Simulation summary

| compound | space group | system | theory | log₁₀ of the fluorine self-diffusion coefficient (or its upper limit) from molecular dynamics with a universal machine-learning potential at 800 K with 2% of F sites vacant [cm²/s] | log₁₀ F-ion conductivity (or upper bound) at 800 K with 2% F vacancies from MD with a universal interatomic potential [S/cm] |
|---|---|---|---|---|---|
| CaThF6 | Cmmm, No. 65 | element: F, temperature: 800, vacancies: 2 | PET-MAD, by classical dynamics | -5.91 | -0.67 |